PuPaNaS₄ in Imma by r2SCAN+rVV10 -> other spins edge below the valence band top 2.39 eV, other spins edge above the conduction band bottom 0.81 eV
Heusler GaTiRu₂ in Fm-3m by r2SCAN -> states at the Fermi level per eV per atom of its element (Ru 4d) 1.03, states at the Fermi level per eV per atom of its element (Ti 3d) 0.47, states at the Fermi level per eV per atom of its element (Ga 4s) 0.065, states at the Fermi level per eV per atom of its element (Ga 4p) 0.40
MnCl₂ (manganous chloride) in P-3m1 by r2SCAN+U+rVV10 shifted to the HSE06 gap -> refractive index at 589 nm (across c) 1.87, refractive index at 589 nm (along c) 1.81 [measured: MnCl2 (phase not stated): refractive index 1.708 (in the basal plane, white light); MnCl2 (scacchite, R-3m): refractive index 1.622 (at 589 nm, along c)]
Ba₃BO₇P in P6₃mc by r2SCAN -> hole mass (in the ab plane) 1.5 m_e
In₄Ba₉N in I4/m by r2SCAN -> states at the Fermi level per eV per atom of its element (Ba 5d) 0.49, states at the Fermi level per eV per atom of its element (In 5s) 0.018, states at the Fermi level per eV per atom of its element (In 5p) 1.30, states at the Fermi level per eV per atom of its element (N 2p) 0.18
Nb₃Se₄ in C2/m by r2SCAN -> shear modulus 56.0 GPa, Young's modulus 139 GPa, Poisson ratio 0.24, density 6.89 g/cm³, hydrostatic bulk modulus 90.3 GPa, universal anisotropy index 0.26
Au₃YF₁₂ in R-3c by r2SCAN -> elastic constant (C11) 91.4 GPa, elastic constant (C12) 37.4 GPa, elastic constant (C13) 40.3 GPa, elastic constant (C33) 48.9 GPa, elastic constant (C44) 14.6 GPa, elastic constant (C14) 7.3 GPa
Co₅TaTi₄ in P4/mmm by r2SCAN -> mean Bader charge (Ti) 1.33 e, mean Bader charge (Ta) 0.81 e, mean Bader charge (Co) -1.22 e